Computed values

Task: estimate the QSGW result for Ge2SSe3 (space group Cm) (-3.6% biaxial strain in the (001) plane).
Answer: calculated smallest direct gap 2.975 eV

Task: estimate the PET-MAD-S 1.6 (machine-learned potential) result for NaIn3P2Te2 (space group P-4m2) (remark: without LO-TO splitting).
Answer: highest optical phonon frequency at Γ 307 1/cm

Q: What does PET-OMAD-S (machine-learned potential) give for SSc2Sn (space group R-3m)?
A: The average volume per atom is 20.0 Å³/atom.

Task: estimate the DFT (r2SCAN) result for Al2As4Ga3Sb (space group Imm2) (remark: without LO-TO splitting).
Answer: highest optical phonon frequency at Γ 379 1/cm

Task: estimate the PET-OMat-S (machine-learned potential) result for Cd3Hg2SeTe4 (space group R3m) (remark: without LO-TO splitting).
Answer: highest optical phonon frequency at Γ 168 1/cm

Task: estimate the SevenNet-l3i5 (machine-learned potential) result for Ag8Al (space group I4/mmm) ((110)-plane biaxial strain: -3%).
Answer: E_strain 8.079 meV per atom and avg. in-plane stress (+ = tension) -2.686 GPa

Task: estimate the PBEsol+SOC result for Fe2PdPt (space group Cmmm).
Answer: total magnetic moment per atom 1.60 μB/atom

Q: What does r2SCAN+SOC give for CoHf4P (space group I422)?
A: The average volume per atom is 17.6 Å³/atom.

Q: What does PBEsol+SOC give for Cd2STe2Zn (space group P3m1)?
A: The average volume per atom is 28.9 Å³/atom.

Task: estimate the PET-OMat-S (machine-learned potential) result for AsPRh3 (space group I2_12_12_1) ((100)-plane biaxial strain: +1.6%) (remark: without LO-TO splitting).
Answer: highest optical phonon frequency at Γ 368 1/cm

Task: estimate the hybrid DFT (HSE06) result for Zr3MoRu2 (space group P4/mmm) (remark: without LO-TO splitting).
Answer: highest optical phonon frequency at Γ 277 1/cm

Task: estimate the MACE-MPA-0 (machine-learned potential) result for C3CrSiTi (space group P3m1).
Answer: lowest ω_opt(Γ) (< 0 if imaginary) 89.03 1/cm

Q: What does DFT (PBEsol) give for AsHfPTa (space group P-6m2)?
A: The bulk elastic modulus is 165 GPa.

Task: estimate the hybrid DFT (HSE06) result for Ni2TeY2 (space group P-6m2).
Answer: C33 127.5 GPa, C44 12.94 GPa, ν (Hill average) 0.388, polycrystalline longitudinal sound velocity 4.069 km s⁻¹, transverse elastic wave velocity in the polycrystal 1.740 km s⁻¹ and Debye temperature from elastic constants 208.2 K

When unstrained Co2MnSn (L2_1, Fm-3m) is measured, the ordered moment is 3.6 μB (for Mn).
Task: estimate the DFT (r2SCAN) result for Co2MnSn (space group Fm-3m) (+3% (001) biaxial strain, out-of-plane dimension fixed).
Answer: density of states within about 0.2 eV of the Fermi energy 0.639 states/eV per atom, average Fermi velocity 3.787 10⁵ m/s, spin polarization near the Fermi level -20.01 %, largest single-site spin moment (m_max) 3.586 μ_B, E_strain 25.47 meV per atom and avg. in-plane stress (+ = tension) 9.505 GPa

Q: What does BEEF-vdW give for InGeTe2 (space group R-3m) (+3% biaxial strain in the (0001) plane)?
A: The calculated Eg is 0.00 eV.

Q: What does PET-OMat-S (machine-learned potential) give for CrHf2N (space group R-3m)?
A: The isotropic shear modulus μ (Hill approximation) is 63.73 GPa, the E_VRH is 162.4 GPa, the C11 is 234.9 GPa, the C12 is 59.32 GPa, the C13 is 53.86 GPa and the C33 is 275.3 GPa.

Task: estimate the hybrid DFT (HSE06) result for Au3BiS4 (space group I-42m).
Answer: average volume per atom 24.3 Å³/atom

Q: What does DFT (PBEsol) give for BaIr (space group R-3m) (at p = 6 GPa)?
A: The density of states within about 0.2 eV of the Fermi energy is 0.830 states/eV per atom, the average Fermi velocity is 2.855 10⁵ m/s and the largest single-site spin moment (m_max) is 0.000 μ_B.

Task: estimate the HISS result for Ga2Pt3Sr (space group P6/mmm) (remark: without LO-TO splitting).
Answer: highest optical phonon frequency at Γ 247 1/cm

Task: estimate the hybrid DFT (HSE06) result for BBaS3 (space group P1).
Answer: calculated smallest direct gap 2.546 eV

Task: estimate the DFT (PBEsol) result for Ag2HgGeS2Te2 (space group C2) (-3% uniaxial strain along [010]).
Answer: average volume per atom 26.1 Å³/atom

Task: estimate the HISS result for CuPbSeTe (space group Amm2).
Answer: calculated Eg 0.00 eV

Task: estimate the HSE06+BSE result for CaI4Sr (space group P2/m) (+2% (100) biaxial strain, out-of-plane dimension fixed).
Answer: lowest direct exciton binding energy 0.694 eV and index of refraction n at a wavelength of 589 nm accounting for electron-hole attraction 2.094